compound	space group	system	theory	result
AlZnNi4Zr2	P-3m1	-	BEEF-vdW	atomic volume 14.9 Å3/atom
Zn4Mg4S7Se	P3m1	-	PBEsol	bulk modulus B_0 65 GPa
NiRuY2	P4/mmm	-	HSE06	elastic stiffness c33 180.1 GPa; elastic stiffness c44 39.33 GPa; ν_VRH 0.287; longitudinal wave speed c_L in a polycrystal 4.826 km/s; aggregate shear-wave velocity V_S 2.638 km/s; elastic-constant Debye temperature T_D 326.4 K
Nb3CON	Imm2	-	HSE06	E_form -1.26 eV atom⁻¹
Ni3Zn	P4/mmm	-	r2SCAN	lowest ω_opt(Γ) (< 0 if imaginary) 146.5 cm-1
GaCoLa2Sb	P4/mmm	-	r2SCAN+rVV10	atomic volume 25.2 Å3/atom
Ga6P2As3Sb	Pmm2	-	PBEsol	atomic volume 22.6 Å3/atom
ZnAgNi2	Fm-3m	pressurized to 16 GPa	HISS	average DOS within approximately ±0.2 eV of the Fermi level 0.138 states/eV per atom